Simulation summary

When cubic lead titanate is calculated with PBEsol0, the calculated band gap is 3.42 eV.

When tantalum pentoxide (Ta2O5) [Pmm2] is calculated with PBE0@PBE, the calculated band gap is 4.55 eV. As measured, Ta2O5 (phase not stated) has a band gap of 4.0 eV (n-type).